Q: What does DFT (LDA) give for BaSnTi₂O₇ [No. 74]?
A: The ΔE_f is -2.87 eV/atom.

Q: What does DFT-PBEsol give for a nanosheet of GaSbSe₃?
A: The ΔE_f is -0.30 eV/atom.

Task: estimate the MACE-MPA-0 (machine-learned potential) result for ordered Ba₀.₅Ca₀.₅RuO₃ [No. 44].
Answer: ΔE_f -1.87 eV/atom

Task: estimate the DFT-PBE result for Sr₃HfTi₂O₉ [No. 164] (remark: doubtful: it includes the strain energy of another functional's geometry).
Answer: ΔE_f -3.21 eV/atom

Q: What does DFT-r2SCAN give for HfSnO₄ [No. 123]?
A: The ΔE_f is -2.70 eV/atom.

Task: estimate the DFT-PBE result for VNbCN [No. 25].
Answer: ΔE_f -0.72 eV/atom

Q: What does LAK give for MoCo₃GeSi₃ [No. 146] (remark: doubtful: it includes the strain energy of another functional's geometry)?
A: The ΔE_f is -0.03 eV/atom.

Q: What does DFT-PBE give for Hf₂Zr₅N₇ [No. 166]?
A: The ΔE_f is -1.76 eV/atom.